crystal	case	method	remark	activation energy of diffusion [eV]
an extra N atom in amorphous Ta75Si25	mean over cells, without zero-point energy	PBEsol on rescaled r2SCAN geometries	not checked against measurements; the glass itself settled at a site, which makes this unsure; a most stable site has a host atom moved to another place, and a lower one may have been missed; for H in metallic glasses such barriers are mostly above the measured ones; a learned potential made the glass	2.57